First-principles data

Formula & Functional & ETS − EIS, with the adsorbed reactant as initial state [eV] \\
\hline
elementary step C2H5* + * → CH3CH* + H* on Mo(111) & RPBE//rev-vdW-DF2 & 0.70 \\